Computed values

β-gallia, vanadium atom occupying a Ga lattice site, charge +1, spin 1/2, on the Ga site with 6 O at a mean 2.00 Å, about Cs symmetry, nucleus: Ga with 4 O at 1.82 to 1.87 Å, 3.32 Å from the atom with the most spin, mean of 2 alike
functional: HSE06
nuclear quadrupole coupling constant (NQCC) of gallium-69: 17.6 MHz
asymmetry of the EFG tensor: 0.10
atomic spin population (Voronoi partitioning): 0.004 electrons
s-orbital spin population in the atom's PAW sphere: 0.002 electrons
spin-up minus spin-down p occupation in the atom's PAW sphere: 0.003 electrons